compound  space group  system  functional  remark  result
α-quartz SiO2  P3221  Sn on Si's site next to interstitial Cu, in its lowest form at each charge  HSEsol  not checked against measurements  relaxation volume in charge state +2 with the Fermi level at the valence band maximum 9.5 Å³; relaxation volume in charge state +2 with the Fermi level at the conduction band minimum 42.9 Å³
indium phosphide  F-43m, cubic  recoil event initiated on the indium sublattice, primary knock-on atom with 4 bonds to P, initial kinetic energy 14.3 eV, directed along [0.34 0.92 -1], 49° from head-on with a bonded neighbor, aimed 1.0 Å wide of the In atom 4.0 Å ahead, one 144-atom simulation at 0 K  r2SCAN molecular dynamics  -  recoil atom displacement after 7.5 fs 0.37 Å; recoil atom displacement after 9.83 fs 0.48 Å; recoil atom displacement after 14.58 fs 0.70 Å; recoil atom displacement after 21.98 fs 1.04 Å; recoil atom displacement after 35.14 fs 1.59 Å; recoil atom displacement after 49.75 fs 2.14 Å
Mg-doped 4H-SiC (P6₃mc, 1.56% of Si sites substituted, 7.6×10²⁰ cm⁻³)  -  neutral dopant in a periodic supercell, quasi-cubic site with 4 C neighbors, undoped r2SCAN lattice parameters, 3m site symmetry, without SOC  HSE06 on r2SCAN geometries  not checked against measurements; another form is close in energy, and other methods may prefer it  ΔE on doping of the lowest split CBM level (minority spin) 0.011 eV; spectral weight of the lowest component of the split conduction band minimum in the minority-spin channel 66 %; doping-induced shift of the second-lowest level of the split conduction band edge (minority spin) 0.082 eV; minority-spin spectral weight of the second-lowest level of the split conduction band edge 32 %
aqueous cleavage of the Si-Si bond of SiH(OSiH3)(SiH3)-SiH3 (a cluster model of silicon's native oxide) by F⁻ with NH4⁺  -  associative route in 1 M pre-associated etchant with 3 extra explicit solvent waters  ωB97M-V/C-PCM//B3LYP-D4  this method missed its lab check  Gibbs free energy of activation ΔG‡ at 25 °C for the greatest climb from the reactants or any previously reached minimum 77.0 kJ/mol; log10 of the pseudo-first-order Eyring rate constant per bond in s⁻¹ at 25 °C and 1 mol/L preassociated etchant -0.7
HfZrO4  Pc  N on O's site, on the O site with 2 Hf + 2 Zr neighbours at a mean 2.19 Å, net spin 1 μB at charge +4 and 0 μB at charge +3  r2SCAN  it has rearranged away from the named sites; one charge is never the lowest (negative U); from an extrapolated curve; such barriers missed their lab check, and real ones can be far lower  non-radiative electron-capture barrier by Marcus theory, starting from charge state +4 1.74 eV
C  Fd-3m  Cd on C's site, charge +1, spin 3/2, about Td symmetry, nucleus: Cd with 12 C at 1.92 to 2.58 Å, part of the defect, 1.92 Å from the atom with the most spin  PBEsol on HSE06 geometries  -  Voronoi spin population of the atom 0.310 electrons
titanium trialuminide  I4/mmm, tetragonal  free-standing (101) nanofilm (thickness 1.13 nm), Al3Ti-type (D022), 13 atomic planes, Al termination on both sides, truncated 0.87 Å above the next Al layer, 300 K, transport direction [1-1-1]  r2SCAN  not checked against measurements  ballistic conductance per unit width G/W 5.39 G₀/nm; specific ballistic conductance G_b/A 0.369 ×10¹⁵ S/m²; area-normalized ballistic conductance relative to bulk 0.715; fraction of bulk conductivity at the same constant scattering time 0.538
reaction Ti(cyclo[CCHCHCHCH])* → Ti* + cyclo[CCHCHCHCH]* on Si/Ti-terminated C54-TiSi2(131) (axes a < b < c)  -  -  harmonic transition-state theory on optB88-vdW//rev-vdW-DF2  the same calculation in rev-vdW-DF2 missed its lab check on barriers; DFT didn't follow the whole path  200 °C forward rate constant, log10(k/s⁻¹) -5.3; 300 °C forward rate constant, log10(k/s⁻¹) -2.0; 400 °C forward rate constant, log10(k/s⁻¹) 0.3; log10 of the reverse rate coefficient in s⁻¹ per surface site at 300 °C, for unit coverages of the reacting species 2.3
bare (111)-oriented rhodium surface  -  ordered monolayer of the alkyne C10H18 (R-C≡CH → RCC* + ½ H2, R = octyl), 1-molecule cell, 5.36 molecules/nm²  optB88-vdW on rev-vdW-DF2 geometries  not checked against measurements  reaction energy per molecule relative to the uncoated surface and gas-phase molecules (negative = favorable) -2.67 eV
Hf(CH3O)4 + SiH3N(CH3)2 → Hf(N(CH3)2)(CH3O)3 + SiH3OCH3 (ligand exchange, gas phase)  -  -  PBE0-D3(BJ)//ωB97X-D3(BJ)  not checked against measurements; the saddle lies below the separated products; part of the path wasn't followed, so the barrier may be higher  H(TS) − ΣH(isolated reactants) at 298 K for the singlet path 23.2 kJ/mol
the reaction Ru(chd)(CO)3* → Ru(cyclo[CH2CHCHCHCHCH])(CO)3* + H* on Ru(0001) precovered with 3.8 CO per nm²  -  1.59 nm² cell, chd: 1,3-cyclohexadiene  optB88-vdW//rev-vdW-DF2  the same calculation in rev-vdW-DF2 missed its lab check on clean surfaces' barriers  activation barrier relative to the adsorbed reactant 1.06 eV; transition-state energy referenced to the vapour-phase reactant -2.48 eV
one Zr atom replacing an Ni atom in the topmost plane of the spin-polarized, ferromagnetic Ni(111) surface  -  -  rev-vdW-DF2  this method missed its lab check on pure metals  E_f(Zr_Ni) vs. solid Zr and FM bulk Ni -1.62 eV; E_segr from a like site at 4.0 Å depth to this site (negative if exothermic) -0.73 eV
amorphous In-Ga oxide (In:Ga = 2:1)  -  In atom (with a share of the trapped electrons; neighbours O at 2.12, 2.23, 2.28 and 2.43 Å; nearest metal Ga at 2.96 Å; 1.72 Å from the defect) at an O vacancy (charge 0; the missing O was bonded to 2 In and 1 Ga; nearest metals In at 1.7 Å, Ga at 1.9 Å, In at 2.4 Å, In at 3.4 Å and In at 3.4 Å)  HSE06 on r2SCAN geometries  such values missed their lab check, which had only other elements; a learned potential made the glass; it may ionize in a larger cell  ¹¹⁵In nuclear quadrupole coupling constant (C_Q) -310 MHz; electric field gradient asymmetry parameter 0.42
amorphous mixed oxide of indium, gallium and zinc in the atomic proportions 2:1:1  -  O atom (bonded to 2 In and 2 Zn; 3.87 Å from the defect) at an O vacancy holding one H (charge -1; as H on metal; the missing O was bonded to 1 Ga and 2 Zn; nearest metals Zn at 1.6 Å, Ga at 1.6 Å, Zn at 2.6 Å, Zn at 2.7 Å and Zn at 3.4 Å)  HSE06 on r2SCAN geometries  such values missed their lab check; a learned potential made the glass; it may ionize in a larger cell; metals trap two of the electrons, and in HSE06 such forms are almost never as stable as charge +1  ¹⁷O QCC (C_Q) 2.01 MHz
amorphous In-Zn oxide (In:Zn = 1:5)  -  O atom (bonded to 4 Zn; 3.56 Å from the defect) at interstitial H (charge -1; as a hydroxyl; nearest metals Zn at 2.3 Å, Zn at 2.5 Å, Zn at 2.5 Å, Zn at 2.5 Å and In at 2.8 Å)  LAK on r2SCAN geometries  such values missed their lab check; a learned potential made the glass; it may ionize in a larger cell; metals trap two of the electrons, and in HSE06 such forms are almost never as stable as charge +1; includes a lasting rearrangement of the glass  ¹⁷O QCC (C_Q) 2.61 MHz
water attack that cleaves the Ge–N bond of the oxidized germanium nitride surface model GeF3-NHGe(OH)3 in an aqueous medium  -  3 additional explicit water molecules, pure water, associative pathway, not the lowest one found  LC-ωPBE-D3(BJ)/SMD//B3LYP-D4  this method missed its lab check; rough, as a constrained structure stands in for a saddle  Gibbs free energy of activation ΔG‡ at 25 °C for the greatest climb from the reactants or any previously reached minimum 44.3 kJ/mol
one H substituting for O in amorphous In-Ga-Zn oxide (In:Ga:Zn = 3:2:1)  -  average over sites  HSE06 + transition-state theory with r2SCAN prefactors  a learned potential made the glass; not checked against measurements; in r2SCAN it would probably ionise first at some sites; leaves out hops that are too fast for the theory, which lowers the mean  log10(k/s⁻¹) of the lowest-barrier metal-to-metal H hop at 400 °C, q = +1 1.3
first transition state in the aqueous cleavage of the Si-H bond of SiH(SiH3)2-H (a cluster model of silicon) by F⁻  -  6 further explicit waters, etchant at 1 mol/L, associative path; at this point: Si-F forms  B3LYP-D4/C-PCM  -  Si–H distance to the leaving group 1.485 Å; imaginary frequency (absolute value) 54 cm-1; Si-F distance (forming bond) 2.062 Å; ∠(forming bond, bond to LG) 83 degrees
Ti2AlN (titanium aluminum nitride)  P63/mmc, hexagonal  C bound to the Al vacancy, C with 3 Ti and 2 Al neighbors  r2SCAN  not checked against measurements; the lowest interstitial has a host atom off its site, which may take a high barrier to reach; in the undisturbed crystal it would dissolve less, bind to vacancies more strongly and perhaps move faster; a site further from the vacancy may bind it more  ZPE-uncorrected E_bind(C_i–vacancy) with attraction taken as positive -0.11 eV; vacancy trapping energy of interstitial carbon with zero-point correction (positive when trapping is favorable) -0.07 eV
*CHCCHCHO → *CHCHCCH + *O over Pt(111)  -  -  rev-vdW-DF2  -  d_TS(C-O), breaking bond 1.96 Å; magnitude of the imaginary frequency at the transition state in the rigid-slab approximation 343 cm-1; net charge on the adsorbate at the saddle point (Bader partitioning) -0.62 e; ΔZPE‡ (forward) -0.07 eV
h-boron nitride  -  C_N-C_N, at the measured lattice, charge +1, spin 1/2, about C2v symmetry, nucleus: N with 3 B at 1.44 Å, 2.59 Å from the atom with the most spin  HSE06  -  ¹⁴N principal hyperfine coupling constant (smallest in magnitude) -1.22 MHz; intermediate-magnitude principal value of the ¹⁴N hyperfine tensor -1.51 MHz; largest-magnitude principal component of the nitrogen-14 hyperfine interaction 14.7 MHz; core spin-polarisation contribution to the ¹⁴N Fermi contact term -5.43 MHz
MoO2Cl2* → MoO2Cl* + Cl* step on Si-terminated t-MoSi2(112) at a CH3 precoverage of 6.5 nm⁻²  -  supercell area of 1.24 nm²  r2SCAN+rVV10//rev-vdW-DF2  the same calculation in rev-vdW-DF2 missed its lab check on clean surfaces' barriers; the layer has a lower arrangement that the search missed; the surface itself rearranges; the layer rearranges into a higher form than its reference, and a lower one may exist; may include a further rebuilding of the surface  transition-state energy referenced to the vapour-phase reactant -2.81 eV; difference in gas-referenced transition-state energy between the covered and clean surfaces (covered − clean) 0.46 eV
gas-phase dissociation B(NH2)(NHtBu)2 → B(NHtBu)2 + NH2  -  -  B2GP-PLYP-D3(BJ)//ωB97X-D3(BJ)  not checked against measurements  bond cleavage energy at 0 K 5.10 eV
polar o-Hf0.5Zr0.5O2 co-doped on the cation sublattice with Sr (3.12%) and Ta (6.25%)  -  σ = 0, Zr15Hf14Ta2SrO64 SQS (one configuration), homogeneous P reversal through Pbcm, O anions traversing the metal planes  r2SCAN+rVV10  -  average volume per cation in the transition-state structure 32.95 Å³; calculated band-gap energy (at the transition state) 4.11 eV
reaction Al(Me-amd)Cl2* → AlCl2* + Me-amd* on Al/Cu-terminated η2-CuAl(001) (axes b < c < a)  -  Me-amd: N,N'-dimethylacetamidinate  harmonic transition-state theory on RPBE//rev-vdW-DF2  -  200 °C forward rate constant, log10(k/s⁻¹) 10.5; 300 °C forward rate constant, log10(k/s⁻¹) 10.9; 400 °C forward rate constant, log10(k/s⁻¹) 11.3; log10 of the reverse rate coefficient in s⁻¹ per surface site at 300 °C, for unit coverages of the reacting species 10.3; log10 of the reactive sticking probability at 300 °C -4.5
unsupported (100) nanosheet comprising 6 cationic layers of orthorhombic Pca21-Hf0.5Zr0.5O2  -  polar axis c, Hf and Zr in alternating planes, 1×2 cell, bare, doped with 1 Be for Hf and 1 O vacancy per 51 Å² cell, dopants in the outermost cation layer at the face with the lower vacuum level before doping  r2SCAN on r2SCAN+rVV10 geometries  not checked against measurements  dopant solution energy per Be atom, wurtzite BeO consumed and monoclinic HfO2 released 0.226 eV per Be; change in vacuum level difference upon doping (initially higher-E_vac face minus initially lower-E_vac face) 0.01 eV
aqueous [GeCl2(OH)]⁻  -  trigonal pyramidal, singlet  B3LYP-D4/C-PCM with 12 explicit outer waters  -  average first-shell Ge–Cl distance 2.423 Å; average Ge–OH bond length 1.860 Å; number of hydrogen bonds donated to outer-sphere water molecules 1; hydrogen-bond number N_HB (donor: outer waters, acceptor: solute) 4
aqueous conversion of [Fe(C2H8N2)2(H2O)2]²⁺ (octahedral, quintet, ligand bound by 4 amine N) to [Fe(C2H8N2)2(H2O)]²⁺ (trigonal bipyramidal, quintet, ligand bound by 4 amine N)  -  balanced by liquid water; ligand, in any protonation state: ethylenediamine  PBE0-D3(BJ)/SMD//B3LYP-D4 with no outer waters  not checked against measurements  standard Gibbs energy difference (products − reactants) at 25 °C 7.8 kJ/mol
shorted capacitor of wurtzite Al0.67Sc0.33N (0001) on Pt(111) and under W-ended WN(0001)  -  8 cation planes thick, ordered alloy with zigzag chains of the rarer cation, fcc Pt and NiAs-type WN strained to fit the film, abrupt single-domain model  TASK on r2SCAN+rVV10 geometries  not checked against measurements; such voltages were far off in lab checks, mostly with the wrong sign  internal bias voltage at zero displacement field (top minus bottom electron barrier height) -0.99 V
amorphous SiC:H dielectric whose H atomic fraction is 42% (represented by Si40C44H60)  -  reaction Si-H + H2S → Si-SH + H2 of one molecule with one Si-H bond, local environment of one 1.49 Å bond selected for low product-state energy: target Si linked to 1 H and 3 C, outgoing H to 1 Si  r2SCAN on r2SCAN+rVV10 geometries  the same calculation in r2SCAN+rVV10 missed its lab check on reaction energies; the glass is a bond-switching model  reaction energy (relative to the gas-phase molecule and pristine glass, by-product in the gas phase, negative if exothermic) -0.48 eV
amorphous mixed oxide of indium, gallium and zinc in the atomic proportions 2:1:3  -  O atom (bonded to 1 In and 3 Zn; 2.63 Å from the defect) at an O vacancy holding two H (charge 0; as two H on metals; the missing O was bonded to 3 In and 1 Zn; nearest metals In at 2.0 Å, In at 2.1 Å, Zn at 2.5 Å, In at 2.6 Å and Zn at 3.2 Å)  r2SCAN  such values missed their lab check; a learned potential made the glass  ¹⁷O QCC (C_Q) 2.18 MHz; electric field gradient asymmetry parameter 0.37
gaseous Fe(C13H12O) (C13H12O has SMILES [O-]C(CC[c-]1cccc1)=C1C=CC=C1)  -  from the P21/c structure with 4 formula units per primitive unit cell  rev-vdW-DF2  -  dipole moment μ 3.70 D; mean Fe–C bond distance 2.032 Å